Calculated properties

- Ti₂Ag (space group I4/mmm), ruthenium on the silver site (RuAg), 1 in 9: DFT (r2SCAN) DOS within ~0.4 eV of E_F 0.611 states/eV per atom
- TiPtNi₃Al₅ (space group P1), neutral nickel vacancy (VNi) (next to 8 Al and 4 Ni), 30-atom cell: DFT (PBEsol) DOS within ~0.4 eV of E_F 0.497 states/eV per atom
- ZrNi₃Ge₂Si₂ (space group Pm): DFT (PBEsol) DOS within ~0.4 eV of E_F 0.433 states/eV per atom
- Ca3Pt4Si2 (space group C2/m), neutral Pt vacancy (9-fold site), 27-atom cell: DFT (r2SCAN) DOS within ~0.4 eV of E_F 0.449 states/eV per atom
- BaHg2 (space group Imma), neutral Ba vacancy, 24-atom cell: DFT (r2SCAN) DOS within ~0.4 eV of E_F 0.750 states/eV per atom
- Zr₃Ti₃Ge₂Si (space group P31m), neutral germanium vacancy (VGe), 27-atom cell: DFT (r2SCAN) DOS within ~0.4 eV of E_F 0.665 states/eV per atom
- HfPtGa₆ (space group R3̄m), neutral hafnium interstitial (Hfᵢ), 32-atom cell: DFT (LDA) DOS within ~0.4 eV of E_F 0.349 states/eV per atom
- Ta₂W₂S₃Se₅ (space group P3m1), neutral sulfur on the tungsten site (SW) (site 2 of 2), 36-atom cell: hybrid DFT (HSE06) DOS within ~0.4 eV of E_F 0.317 states/eV per atom
- NbW6Mo (space group P4/mmm), neutral Mo vacancy, 32-atom cell: hybrid DFT (HSE06) DOS within ~0.4 eV of E_F 0.406 states/eV per atom
- ZrTi₃C₂S₂ (space group P3m1): AM05 DOS within ~0.4 eV of E_F 0.293 states/eV per atom
- 1T-TaS₂, zinc on the tantalum site (ZnTa), 25% Zn: DFT (LDA) DOS within ~0.4 eV of E_F 0.280 states/eV per atom
- rock-salt ScS (space group Fm3̄m): r2SCAN+D3(BJ)-ATM DOS within ~0.4 eV of E_F 0.494 states/eV per atom
- BaAu₂Ga₂ (space group P4/nmm), neutral barium vacancy (VBa), 40-atom cell: DFT (r2SCAN) DOS within ~0.4 eV of E_F 0.504 states/eV per atom
- Nb₂MoRu₉ (space group P4/mmm): BEEF-vdW DOS within ~0.4 eV of E_F 1.087 states/eV per atom
- HfTiN (space group P3m1), neutral Ti interstitial, 27-atom cell: HISS DOS within ~0.4 eV of E_F 0.283 states/eV per atom
- Cr2Ni13 (space group P-1): DFT (LDA) DOS within ~0.4 eV of E_F 1.563 states/eV per atom
- Ta6Al7 (space group R-3m): DFT (PBEsol) DOS within ~0.4 eV of E_F 0.585 states/eV per atom, G_Hill 99.13 GPa, Young's modulus (Voigt–Reuss–Hill average) 248.6 GPa, second-order elastic constant C11 315.2 GPa, second-order elastic constant C12 96.67 GPa, second-order elastic constant C13 93.39 GPa
- Ca₂Pt₃PdAl₄ (space group P4̄m2), silver on the platinum site (AgPt) (4-fold site), 1 in 12: r2SCAN+SOC DOS within ~0.4 eV of E_F 0.460 states/eV per atom
- Y₂Ni₄AuAs₃ (space group P4̄m2), neutral nickel vacancy (VNi) (site 2 of 3), 30-atom cell: DFT (PBEsol) DOS within ~0.4 eV of E_F 0.610 states/eV per atom
- Hf₅Mo₅Ge₆ (space group P321), neutral molybdenum vacancy (VMo) (14-fold site), 32-atom cell: DFT (r2SCAN) DOS within ~0.4 eV of E_F 0.596 states/eV per atom
- TiV₂Si₆ (space group C222): rev-vdW-DF2 DOS within ~0.4 eV of E_F 0.375 states/eV per atom
- TiV₇ (space group R3̄m), neutral vanadium vacancy (Vac_{V}) (next to 1 Ti and 13 V), 32-atom cell: DFT (PBEsol) DOS within ~0.4 eV of E_F 1.526 states/eV per atom
- Ru3FeGa2 (space group P4/mmm): DFT (PBEsol) DOS within ~0.4 eV of E_F 0.775 states/eV per atom, largest single-site spin moment (m_max) 2.403 Bohr magnetons
- Hf₂ZrPd₉ (space group P4/mmm), neutral zirconium on the hafnium site (ZrHf), 24-atom cell: DFT (PBEsol) (remark: doubtful: the average over energy may be far from the value at the Fermi level itself, and can even change the other way) DOS within ~0.4 eV of E_F 0.613 states/eV per atom